First-principles data

| formula | system | functional | ∠N–Co–N [deg] |
|---|---|---|---|
| gaseous Co(CO)2(NO)(NCMe) | name: (acetonitrile)dicarbonyl(nitrosyl)cobalt | ωB97X-D3(BJ) | 114 |